First-principles data

formula; symmetry; case; functional; result
YbFe4Ge2 (100); P42/mnm; 7.1 Å thin film; HSE03; computed band-gap energy 0.00 eV
Au2Zn2In (100); P4/mbm; 11.7 Å thin film; HISS+SOC; E_vac − E_F 4.60 eV